formula & symmetry & system & theory & remark & result \\
\hline
orthorhombic SrGaP & Pnma, orthorhombic & Te dopant on a P site, 1 in 8 & AM05 & doubtful: it includes the strain energy of another functional's geometry & substitution energy 0.37 eV \\
tetragonal Fr$_{2}$NiF$_{4}$ & I4/mmm, tetragonal & - & HSE06 & - & volume 26.3 Å³ per atom \\
rhombohedral AlIn$_{3}$Ge$_{4}$O$_{14}$ & R$\bar{3}$m, rhombohedral & - & TM & doubtful: the cell and its end members may not have kept one structure & energy of mixing from In2Ge2O7 and Al2Ge2O7 in the Fd-3m structure -6.441 meV/atom \\
Co8Fe4SiGe3 & Pm-3m & - & PBEsol & - & volume 11.1 Å³ per atom \\
M-type GdTaO$_{4}$ & - & - & PBEsol & - & shortest distance between two atoms 1.867 Å \\
monoclinic SrInClBr$_{2}$ & P2$_{1}$/m, monoclinic & (010) facet, 9.4 Å film & HSE12+SOC & - & electron affinity 1.96 eV \\
Pd7ZnSb2As2 & I4/mmm & (100) surface, 8.0 Å film & r²SCAN & - & calculated band gap 0.00 eV \\
cubic Lu$_{3}$TlC & Pm$\bar{3}$m, cubic & Cl dopant on a C site, 1 in 8 & TM & doubtful: it includes the strain energy of another functional's geometry & substitution energy 0.23 eV \\